Simulation summary

| Crystal | Symmetry | Theory | Remark | Result |
|---|---|---|---|---|
| yttrium iridium germanide (Y₂IrGe₆) | Cmce, no. 64 | DFT (r2SCAN) | - | DOS(E_F) 0.21 per eV per atom |
| Li2MgPt2O6 | C2/m | r2SCAN shifted to the HSE06 gap | - | photon energy hν at the 1 per micron onset of direct absorption 4.04 eV; calculated excess of the optical onset over the energy gap 0.29 eV; photon energy hν at the 10 per micron onset of direct absorption 4.23 eV; linear absorption coefficient (direct transitions, 589 nm) 0.00 per μm; ideal solar cell efficiency η (thickness L = 0.5 μm, direct absorption) 0.0 % |
| Pd-Ni-Al compound Pd₂NiAl | I4/mmm, no. 139 | DFT (r2SCAN) | - | heat of formation -0.54 eV atom⁻¹ |
| rubidium magnesium indium chloride (RbMg₂In₂Cl₇) | C2/m, no. 12 | r2SCAN+rVV10 | - | heat of formation -1.83 eV atom⁻¹ |
| Th-Pd-In compound ThPdIn | P6̄2m, no. 189 | DFT (r2SCAN) | - | reflectance at 450 nm 53 %; reflectance at 550 nm 56 %; reflectance at 633 nm 59 %; reflectance at 650 nm 58 % |
| La-Ga compound La₅Ga₄ | C2/m, no. 12 | DFT (r2SCAN) | - | width of the hyperbolic frequency range 0.00 eV; ⟨ε_2^inter⟩ (800–2500 nm) 41 |
| Li₂Hg₂TeO₆ | C2/m, no. 12 | hybrid DFT (HSE06) | - | calculated minimum vertical gap between the valence and conduction bands 3.72 eV; calculated band gap in the presence of spin-orbit coupling 3.31 eV; calculated min. direct gap (incl. SOC) 3.74 eV |
| Sc-Rh-Pt-In compound Sc₄Rh₂PtIn | R3̄m, no. 166 | DFT (r2SCAN) | - | zz component of the Rh electric-field-gradient tensor in its principal axis system -0.67 ×10²¹ V/m²; Rh quadrupolar asymmetry parameter η_Q 0.00; zz component of the In electric-field-gradient tensor in its principal axis system -0.94 ×10²¹ V/m²; In quadrupolar asymmetry parameter η_Q 0.00; magnitude of the In quadrupole coupling constant 17.6 MHz; highest zero-field quadrupole resonance frequency of the In nuclei 2.93 MHz |
| Sr2IrSi | R3m | r2SCAN+rVV10 | - | width of the hyperbolic frequency range 0.18 eV; ⟨ε_2^inter⟩ (800–2500 nm) 13 |
| Sr5Au2Sn | I4/mcm | DFT (r2SCAN) | metallic, and in good metals electrons carry most of the heat | ratio of bulk modulus to shear modulus 2.18; compressional wave velocity 2.95 km/s; transverse acoustic velocity 1.58 km/s; v_m 1.76 km/s; T_D 161 K; minimum lattice thermal conductivity 0.32 W/(m K) |
| Ba₅H(BO₃)₃ | C222₁, no. 20 | DFT (r2SCAN) | - | heat of formation -2.85 eV atom⁻¹ |
| C₆H₁₂ClNO₃ | P2₁, no. 4 | r2SCAN+rVV10 | - | magnitude of the Cl quadrupole coupling constant 5.23 MHz; highest zero-field quadrupole resonance frequency of the Cl nuclei 2.89 MHz |
| C₁₈H₁₈O₄ | P1̄, no. 2 | r2SCAN+rVV10 shifted to the HSE06 gap | - | photon energy hν at the 1 per micron onset of direct absorption 4.03 eV; calculated excess of the optical onset over the energy gap 0.13 eV; photon energy hν at the 10 per micron onset of direct absorption 4.03 eV; linear absorption coefficient (direct transitions, 589 nm) 0.00 per μm; ideal solar cell efficiency η (thickness L = 0.5 μm, direct absorption) 0.0 % |
| Zr-Ti-Rh compound Zr₂Ti₃Rh | R3̄m, no. 166 | DFT (r2SCAN) | - | incompressibility 132 GPa |
| bismuth protactinium oxide (BiPaO₄) | I4₁/amd, no. 141 | DFT (r2SCAN) | - | E_hull 17 meV per atom; cohesion energy 6.17 eV atom⁻¹; density 10.21 g cm⁻³; formation energy with SOC -2.750 eV atom⁻¹ |
| Yb-Ir-In compound Yb₂IrIn₈ | P4/mmm, no. 123 | DFT (r2SCAN) | - | density of states at the Fermi level with spin-orbit coupling 0.51 per eV per atom |
| B2 ScCd | - | DFT (r2SCAN) | - | Sc 3d orbital occupancy per atom 2.1; centre of gravity of the occupied Sc 3d states with respect to the Fermi energy -1.40 eV; Cd 4d orbital occupancy per atom 9.9; centre of gravity of the occupied Cd 4d states with respect to the Fermi energy -8.99 eV |
| rubidium potassium silver chloride (RbKAgCl₃) | P2₁/m, no. 11 | r2SCAN+rVV10 | - | density-of-states mass of conduction electrons 0.77 m_0; effective density of states in the conduction band at 300 K 1.7e+19 per cm³; gap to the next-higher conduction band 1.94 eV; effective mass (holes) 3.8 m_0; m*_DOS,h 7.3 m_0; effective density of states in the valence band at 300 K 5e+20 per cm³ |
| YCu5Ga2 | Immm | DFT (r2SCAN) | - | Drude plasma frequency 5.80 eV; rms band velocity at the Fermi level 7.16 ×10⁵ m/s; product of electrical resistivity ρ and carrier mean free path λ 10.9 ×10⁻¹⁶ Ω m²; minimum plasma frequency 5.41 eV; ħω_p (max) 6.47 eV; ρ × λ (best axis) 8.88 ×10⁻¹⁶ Ω m² |
| niobium germanide (Nb₅Ge) | Cmmm, no. 65 | DFT (r2SCAN) | - | ε_1 at 633 nm -6.1; imaginary part of the dielectric constant at a wavelength of 633 nm 27 |
| copper iridium fluoride (CuIrF₆) | C2/c, no. 15 | r2SCAN shifted to the HSE06 gap | - | refractive index at 34° from [001] at a wavelength of 589 nm 2.60; n_b(589 nm) 2.85; 589 nm refractive index along an indicatrix axis inclined at 38° to a 3.10 |
| MoRu3 | Pmmn | DFT (r2SCAN) | - | average Bader charge of Mo 0.81 e; average Bader charge of Ru -0.27 e |
| LaO(NO₃) | Pmmn, no. 59 | DFT (r2SCAN) | - | average Bader charge of La 2.21 e; average Bader charge of N 0.93 e; average Bader charge of O -0.79 e |
| copper protactinium tin sulfide (CuPaSn₂S₅) | Cmc2₁, no. 36 | r2SCAN+rVV10 | - | zz component of the Cu electric-field-gradient tensor in its principal axis system -3.09 ×10²¹ V/m²; Cu quadrupolar asymmetry parameter η_Q 0.74; magnitude of the Cu quadrupole coupling constant 16.4 MHz; highest zero-field quadrupole resonance frequency of the Cu nuclei 8.92 MHz |
| LiTl2BSe4 | I-4 | r2SCAN+rVV10 | - | magnitude of the B quadrupole coupling constant 0.078 MHz; highest zero-field quadrupole resonance frequency of the B nuclei 0.039 MHz; zz component of the Se electric-field-gradient tensor in its principal axis system -25.7 ×10²¹ V/m²; Se quadrupolar asymmetry parameter η_Q 0.79 |
| lanthanum cobalt silver nitride (La₂CoAgN) | P4/mmm, no. 123 | DFT (r2SCAN) | - | magnitude of the N quadrupole coupling constant 0.035 MHz; highest zero-field quadrupole resonance frequency of the N nuclei 0.028 MHz |
| Rb₂In₂B₂P₄O₁₆(OH)₂ | P1̄, no. 2 | hybrid DFT (HSE06) | - | calculated minimum vertical gap between the valence and conduction bands 6.29 eV; calculated band gap in the presence of spin-orbit coupling 6.26 eV |
| Sc-Co-Ni-Ga compound Sc₂CoNiGa | Imm2, no. 44 | DFT (r2SCAN) | - | average Bader charge of Sc 1.49 e; average Bader charge of Co -1.23 e; average Bader charge of Ni -1.19 e; average Bader charge of Ga -0.57 e |
| calcium cobalt phosphide (CaCo₂P₂) | I4/mmm, no. 139 | DFT (r2SCAN) | - | ε_1 at 633 nm 3.7; imaginary part of the dielectric constant at a wavelength of 633 nm 15 |
| Hf-Zn-Ga compound Hf₆ZnGa₂ | P6̄2m, no. 189 | DFT (r2SCAN) | - | Ga 4p orbital occupancy per atom 2.5; centre of gravity of the occupied Ga 4p states with respect to the Fermi energy -2.38 eV |
| TlGeI₃ | Pnma, no. 62 | r2SCAN+rVV10 shifted to the HSE06 gap | - | refractive index along the a axis at 589 nm 2.98; n_b(589 nm) 3.07; refractive index for 589 nm light polarised parallel to the c-axis 3.01 |
| Na2CaCdF6 | P21/c | DFT (r2SCAN) | - | heat of formation -3.15 eV atom⁻¹ |